Computed values

According to DFT (r2SCAN), WTeMo2O12 in #75 (remark: doubtful: the cell and its end members may not have kept one structure) has an energy of mixing from WMoO6 and TeMoO6 in the P4cc structure of 9.470 meV/atom.